Calculated properties

Ru6Cu2IrCo6 (Cm, #8) | GGA-PBEsol (remark: not the ground state) | net spin moment: 0.44 Bohr magnetons per atom
fergusonite calcium molybdenum oxide, Ge dopant on a Mo site (GeMo), 1/4 substitution | GGA-PBEsol | net μ_spin per cell: 2 μ_B | maximum atom-resolved spin moment: 0.399 μ_B
Ba2LaNbO6 (C2/m, #12), P dopant on an O site (PO) (5-fold site), 1/24 substitution | r²SCAN | substitutional energy: 6.68 eV
Hf2Ti3VN6 (Pm, #6), O dopant on a N site (O_N) (next to 2 Hf, 2 Ti and 2 V), 1/12 substitution | r²SCAN (remark: doubtful: two programs disagree under PBEsol) | DOS near EF (about ±0.4 eV): 0.380 states/eV per atom | net μ_spin per cell: 3.745 μ_B | maximum atom-resolved spin moment: 1.882 μ_B
KCd2Zn2As3 (R-3m, #166) | GGA-PBEsol | lowest optical-branch frequency at the BZ center (negative for an imaginary mode): 20.77 cm-1
Cd5Hg3Se4Te4 (Pm, #6), Cl dopant on a Te site (ClTe) (site 1 of 4), 1/8 substitution | MS-B86bl | calculated ε(lowest unoccupied) − ε(highest occupied): 0.000 eV
Pd5Au2Cu (I4/mmm, #139), Pt dopant on an Au site (PtAu), with 25% platinum | HSE (remark: doubtful: the k-mesh, or the interpolation on it, may be too coarse) | DOS near EF (about ±0.4 eV): 0.692 states/eV per atom
Co4IrPtPd2Si4 (I-42m, #121) | MACE-MPA-0 (machine-learned potential) | formation enthalpy: -0.42 eV per atom